compound	space group	theory	result
tetragonal LaRuSbO	P4/nmm	DFT (r2SCAN)	average QTAIM atomic volume of La 20.1 Å3; average QTAIM atomic volume of Ru 20.2 Å3; average QTAIM atomic volume of Sb 26.7 Å3; average QTAIM atomic volume of O 13.8 Å3
monoclinic Cs3LiCe2Se6	C2/m	r2SCAN+rVV10	hole effective mass at 11 degrees from the crystallographic a direction 2.1 mₑ; effective mass of holes in the b direction 2.3 mₑ; hole effective mass at 11° from the c* axis 4.4 mₑ